With DFT (r2SCAN), we obtain for triclinic Y₃TaO₇ in P1 a mean atoms-in-molecules (AIM) charge on Y of 2.23 e, a mean atoms-in-molecules (AIM) charge on Ta of 2.97 e and a mean atoms-in-molecules (AIM) charge on O of -1.38 e.

With DFT (r2SCAN), we obtain for rhombohedral Ca₃LaMg₈ in R3m a mean atoms-in-molecules (AIM) charge on Ca of 1.25 e, a mean atoms-in-molecules (AIM) charge on La of 0.78 e and a mean atoms-in-molecules (AIM) charge on Mg of -0.57 e.

With DFT (r2SCAN), we obtain for monoclinic YbYGe₂O₇ in C2 a mean atoms-in-molecules (AIM) charge on Yb of 2.22 e, a mean atoms-in-molecules (AIM) charge on Y of 2.31 e, a mean atoms-in-molecules (AIM) charge on Ge of 2.51 e and a mean atoms-in-molecules (AIM) charge on O of -1.36 e.

With DFT (r2SCAN), we obtain for monoclinic Ag₇In₂Ga₂ in C2/m a mean atoms-in-molecules (AIM) charge on Ag of -0.13 e, a mean atoms-in-molecules (AIM) charge on In of 0.30 e and a mean atoms-in-molecules (AIM) charge on Ga of 0.13 e.

Calculations on triclinic C₁₁H₆ClO₃P in P1̄ with r2SCAN+rVV10 yield a mean atoms-in-molecules (AIM) charge on C of 0.17 e, a mean atoms-in-molecules (AIM) charge on H of 0.08 e, a mean atoms-in-molecules (AIM) charge on P of 2.10 e, a mean atoms-in-molecules (AIM) charge on O of -1.31 e and a mean atoms-in-molecules (AIM) charge on Cl of -0.56 e.

Calculations on tetragonal Sc₅Fe₂Cu in I4/mcm with DFT (r2SCAN) yield a mean atoms-in-molecules (AIM) charge on Sc of 1.30 e, a mean atoms-in-molecules (AIM) charge on Fe of -2.01 e and a mean atoms-in-molecules (AIM) charge on Cu of -2.47 e.

With DFT (r2SCAN), we obtain for BaCu2F8 in I422 a mean atoms-in-molecules (AIM) charge on Ba of 1.79 e, a mean atoms-in-molecules (AIM) charge on Cu of 1.59 e and a mean atoms-in-molecules (AIM) charge on F of -0.62 e.

With DFT (r2SCAN), we obtain for CaZrPd6 in P4/mmm a mean atoms-in-molecules (AIM) charge on Ca of 1.33 e, a mean atoms-in-molecules (AIM) charge on Zr of 1.83 e and a mean atoms-in-molecules (AIM) charge on Pd of -0.53 e.

Calculations on orthorhombic SrAgAsO₄ in Imma with DFT (r2SCAN) yield a mean atoms-in-molecules (AIM) charge on Ag of 0.59 e, a mean atoms-in-molecules (AIM) charge on Sr of 1.67 e, a mean atoms-in-molecules (AIM) charge on As of 2.79 e and a mean atoms-in-molecules (AIM) charge on O of -1.26 e.

Calculations on hexagonal Hf₅Sn₄ in P6₃/mcm with DFT (r2SCAN) yield a mean atoms-in-molecules (AIM) charge on Hf of 1.09 e and a mean atoms-in-molecules (AIM) charge on Sn of -1.36 e.

Calculations on tetragonal Y₂CrPt₄Ge₃ in P4̄m2 with DFT (r2SCAN) yield a mean atoms-in-molecules (AIM) charge on Y of 1.84 e, a mean atoms-in-molecules (AIM) charge on Cr of 0.86 e, a mean atoms-in-molecules (AIM) charge on Pt of -1.29 e and a mean atoms-in-molecules (AIM) charge on Ge of 0.21 e.

With r2SCAN+U, we obtain for SrCr3O(PO4)3 in P21/m a mean atoms-in-molecules (AIM) charge on Sr of 1.70 e, a mean atoms-in-molecules (AIM) charge on Cr of 1.96 e, a mean atoms-in-molecules (AIM) charge on P of 3.89 e and a mean atoms-in-molecules (AIM) charge on O of -1.48 e.